Simulation summary

Compound  Symmetry  System  lab value  Functional  Remark  Result
nickel indium nitride (Ni6In2N)  No. 123  -  -  WC  -  density of states within about 0.4 eV of the Fermi level 0.773 states/eV per atom
cobalt nickel germanide (CoNiGe4)  No. 69  neutral nickel vacancy defect, 24-site supercell  -  r2SCAN+rVV10  -  density of states within about 0.4 eV of the Fermi level 0.378 states/eV per atom
magnesium cadmium tin oxide (Mg3CdSn2O8)  No. 12  niobium at the tin position, 1/4 substitution  -  r2SCAN  -  lattice constant a 10.61 Å; lattice constant b 6.313 Å; lattice constant c 6.170 Å; mean distance from the doped site to its 6 nearest neighbours 2.081 Å; change in volume per atom -0.007 %
(100) intermetallic SrPd2GaSn surface  No. 129  4.6 Å thick film  -  r2SCAN  -  surface energy 0.83 J/m²
intermetallic MgYAg6  No. 12  neutral yttrium vacancy defect, 32-site supercell  -  HSE06  -  density of states within about 0.4 eV of the Fermi level 0.335 states/eV per atom
ZnHg3S4  P63mc  -  -  PBEsol  -  energy of mixing from ZnS and HgS in the P63mc structure 9.273 meV/atom
yttrium gallium nitride (YGaN2)  No. 156  (11-20) face, 5.3 Å thick film  -  HSE06  -  ionization potential 4.30 eV
Ge3 Si1 Sn3  No. 8  -  -  LDA  -  density of states within about 0.4 eV of the Fermi level 0.084 states/eV per atom
MgCd2Zn4S7  Cm  Cl substituting for S (site 6 of 7), 1 in 14  -  PBEsol  -  substitution energy 1.09 eV
(101) intermetallic Ta4Pt5Zn surface  No. 123  5.6 Å thick film  -  HSE06  doubtful  work function 4.50 eV
indium gallium telluride (In3Ga2Te5)  No. 12  -  -  HISS  -  density of states within about 0.4 eV of the Fermi level 0.351 states/eV per atom
zinc bismuth oxide (ZnBi2O6)  No. 162  (10-10) face, 9.5 Å thick film  -  SevenNet-0 (machine-learned potential)  -  surface energy 1.33 J/m²
NaCl-type magnesium telluride  -  -  -  PBEsol  -  bulk modulus 50 GPa
gallium aluminum arsenide (GaAl3As4)  No. 8  -  Ga0.25Al0.75As (alloy, F-43m): band gap = 2.0 eV (300 K, indirect, Schottky barrier photoresponse)  HSE06  -  theoretical widest gap near the Fermi level 2.061 eV; theoretical gap between filled and empty levels 2.061 eV
(100) intermetallic WFePt2 surface  No. 139  3.8 Å thick film  -  PBEsol  -  net magnetic moment 0.67 μB per atom
intermetallic LaRhSn5  No. 123  indium at the tin position (11-fold site), 1/20 substitution  -  r2SCAN  doubtful: the cells may differ in a second way, such as a distortion that only some of them made, so their differences needn't come from the stated change  density of states within about 0.4 eV of the Fermi level 0.411 states/eV per atom